Simulation summary

DFT (r2SCAN) predicts that RbY<sub>2</sub>TlSe<sub>4</sub> in P-6m2, #187 (under biaxial strain of +2% in the (11-20) plane) has a calculated bandgap of 2.17 eV.
hybrid DFT (HSE06) predicts that 6H-SiC in P63mc (+2.25% shear strain between [1-100] and [11-20]) has a calculated bandgap of 2.74 eV. In experiments on unstrained SiC (6H, P63mc), the band gap is 3.0 eV (300 K).
hybrid DFT (HSE06) gives InWN<sub>3</sub> in Pmc2<sub>1</sub>, #26 (under biaxial strain of +3% in the (001) plane) a calculated bandgap of 1.98 eV.
DFT (LDA) predicts that Ba<sub>2</sub>PbMoO<sub>6</sub> in I4/m, #87 has a calculated bandgap of 1.41 eV.